compound, system, functional, remark, "Gibbs energy of the second transition state relative to the separated reactants (Si-Si breaks, 25 °C) [kJ/mol]"
"wet-etch step in which OH⁻, with N(CH₃)₄⁺ present, breaks the Si-Si bond of SiH-Si at a corner of a ten-atom silicon cluster terminated by H (cluster model of the (111) Si face), in aqueous solution", "3 additional explicit water molecules, 1 M preassociated etchant, associative pathway", LC-ωPBE-D3(BJ)/SMD//B3LYP-D4, "this method missed its lab check; no saddle was found, so a constrained structure stands in for it", 47.2